Calculated properties

| Compound | Space group | System | Method | Remark | Dissociative adsorption energy of N2 with fragments on neighboring sites, relaxed and evaluated with a machine-learned potential [eV] |
|---|---|---|---|---|---|
| ZrMoRu2P2(101) surface | No. 11 | - | PET-MAD, on structures that it relaxed and DFT didn't | on (101), nearest to P and Zr | -0.30 |
| Y3PdAg2In3(11-21) surface | No. 189 | - | PET-MAD, on structures that it relaxed and DFT didn't | on the YAg side of (11−21), nearest to In and Y | -1.76 |
| D022 MoNi3 | I4/mmm | (112) surface | PET-MAD, on structures that it relaxed and DFT didn't | on (112), nearest to Mo | -0.56 |